Simulation summary

Within DFT (PBEsol), the (0001) surface of V-Au compound VAu₃ (P6₃/mmc, no. 194) (9.2 Å film) (remark: not the ground state) is found to have a density of states within about 0.2 eV of the Fermi level of 1.119 states/eV per atom, a spin polarisation near the Fermi level of 65.21 % and a largest spin moment on one atom of 2.390 μB.

The (101) surface of Tl₂SeI₄ (I4/mmm, no. 139) (17.6 Å film) was studied in DFT-LDA (remark: doubtful: it includes the strain energy of another functional's geometry), where its surface energy equals 0.11 J/m².

Within PET-OMat-S (machine-learned potential), a neutral Te vacancy (site 2 of 5) in CdZn4Te5 (Cm) (30-atom cell, from the pure elements) is found to have a defect formation energy of 2.25 eV.

Within DFT (PBEsol), yttrium gallium scandium nitride (Y₄GaScN₆) (C2/m, no. 12) is found to have a hole mass (harmonic mean over directions) of 0.408 m_e.

The (110) surface of Ta8Co (I4/mmm) (20.3 Å film) was studied in hybrid DFT (HSE06), where its density of states within about 0.2 eV of the Fermi level equals 0.701 states/eV per atom.

Within PET-OMat-S (machine-learned potential), the Hf_Sc defect (5-fold site) in scandium zinc oxide (Sc₂Zn₂O₅) (R3m, no. 160) (1 in 8) is found to have a substitution energy of 0.61 eV.

Within SOGGA, magnesium cadmium sulfide (MgCdS₂) (Cm, no. 8) is found to have a hole mass (harmonic mean over directions) of 0.527 m_e.

The Sc_Zr defect (site 2 of 4) in zirconium vanadium nitride (Zr₄V₃N₇) (R3m, no. 160) (25% Sc) was studied in DFT (PBEsol), where its density of states within about 0.4 eV of the Fermi level equals 0.551 states/eV per atom.

Within r²SCAN+SOC, a neutral Ti-on-In antisite in Ti3In (Pm-3n) (32-atom cell) is found to have a density of states within about 0.4 eV of the Fermi level of 1.296 states/eV per atom.

The Li_Mg defect (site 1 of 3) in magnesium molybdenum oxide (Mg₃MoO₆) (R3, no. 146) (1 in 21) was studied in r²SCAN+D3(BJ)-ATM, where its substitution energy equals 3.70 eV.

The neutral Caᵢ defect in Ca-Mg-Al compound CaMg₈Al₄ (C2/m, no. 12) (26-atom cell, from the pure elements) was studied in AM05 (remark: doubtful: it includes the strain energy of another functional's geometry), where its defect formation energy equals 1.86 eV.

The (001) surface of Co-Al compound Co₈Al (I4/mmm, no. 139) (7.0 Å film) was studied in hybrid DFT (HSE06) (remark: doubtful: the cells may be in different spin or electronic states, so their differences needn't come from the stated change), where its density of states within about 0.2 eV of the Fermi level equals 0.184 states/eV per atom, its spin polarisation near the Fermi level equals 35.05 % and its largest spin moment on one atom equals 2.109 μB.

Within HISS, a (101)-oriented film of Ta-Au compound TaAu (about 12 Å thick ({111} on the underlying cubic axes), with V for the outermost Ta) is found to have a net moment of 0.69 μB per atom.

Within PBEsol+D3(BJ), the (110) surface of Ga₂PSb (I4̄2d, no. 122) (8.2 Å film) is found to have an ionization potential of 4.87 eV.

The As_O defect in alpha-dilithium oxide (1 in 16) was studied in PBEsol+SOC, where its net spin moment of the cell equals 0.979 μB, its largest spin moment on one atom equals 0.313 μB and its largest orbital moment on one atom, in size equals 0.169 μB.

Within BEEF-vdW, YZrCoNiAl (Pmm2) is found to have a density of states within about 0.4 eV of the Fermi level of 0.958 states/eV per atom.

The neutral V_Ga defect (site 3 of 3) in Ga₃BN₃P (P3m1, no. 156) (32-atom cell) was studied in DFT (r2SCAN), where its mean outward shift of the defect site's first shell of neighbours equals 0.148 Å and its largest shift of a host atom equals 0.170 Å.

Within hybrid DFT (HSE06), the (001) surface of gold aluminum sulfide (AuAlS₂) (C2/c, no. 15) (11.7 Å film) is found to have an electron affinity of 3.67 eV.

Within hybrid DFT (HSE06), calcium zirconium selenide (Ca₆ZrSe₈) (Fm3̄m, no. 225) is found to have a theoretical widest gap near the Fermi level of 2.567 eV and a theoretical gap between filled and empty levels of 2.567 eV.

A 2D sheet of zirconium tin sulfide (ZrSnS₄) (Cm, no. 8) (4 layers) was studied in r²SCAN+SOC, where its ionization potential equals 6.86 eV.

A neutral Se vacancy (site 3 of 6) in TiMo2Se6 (P3m1) (36-atom cell, from the pure elements) was studied in SevenNet-l3i5 (machine-learned potential) (remark: doubtful: it includes the strain energy of another functional's geometry), where its defect formation energy equals 2.48 eV.

Within vdW-DF2, Sn substituting for Al (site 3 of 3) in ScAlN2 (C2/m) (1 in 8) is found to have a theoretical widest gap near the Fermi level of 1.149 eV and a theoretical gap between filled and empty levels of 0.000 eV.

Within hybrid DFT (HSE06), Mg₂Cd₄S₅Se (Cm, no. 8) is found to have a theoretical widest gap near the Fermi level of 2.689 eV and a theoretical gap between filled and empty levels of 2.689 eV.

Within PET-MAD-S 1.6 (machine-learned potential), CdC₂N₂S₂ (C2/c, no. 15) is found to have an energy of formation of 0.02 eV per atom. When CdC2N2S2 (phase not stated) is measured, the formation enthalpy is 12.43 kcal/mol (298 K).